Simulation summary

KSr2BiF8 (space group I4/mmm, #139) was studied in DFT-r2SCAN, where its Bi–F nearest-neighbor distance equals 2.39 Å, its Sr–F nearest-neighbor distance equals 2.51 Å and its K–F nearest-neighbor distance equals 2.64 Å.
Within DFT-r2SCAN, Mg4In2Bi (space group I-42d, #122) is found to have a Mg–In nearest-neighbor distance of 3.00 Å and a Mg–Bi nearest-neighbor distance of 3.04 Å.
Ba5GaRu2O11 (space group Pnma, #62) was studied in DFT-r2SCAN, where its Ga–O nearest-neighbor distance equals 1.81 Å, its Ru–O nearest-neighbor distance equals 1.87 Å and its Ba–O nearest-neighbor distance equals 2.47 Å.
MgPdTe (space group F-43m) was studied in DFT-r2SCAN, where its Mg–Pd nearest-neighbor distance equals 2.75 Å and its Pd–Te nearest-neighbor distance equals 2.75 Å.